Simulation summary

crystal, symmetry, case, method, result
Hf2NbSe2Te4, P3m1, +1.5% uniaxial strain along [11-20], r2SCAN+D3(BJ), avg. transverse strain εT -0.306 %
Na2InRhCl6, R3, -, DD-r2SCANH, maximum atom-resolved spin moment 1.754 μB
Pb4GeSn3, Amm2, -0.8% biaxial strain in the (010) plane, DFT (r2SCAN), density of states N(E) averaged over approximately EF ± 0.2 eV 0.154 states/eV per atom; E_strain 1.015 meV per atom; average of the two in-plane principal stresses (tension taken as positive) -0.582 GPa
Zn2SnPbSb4, I-4, -, DFT (r2SCAN), atomic volume 32.3 Å³ per atom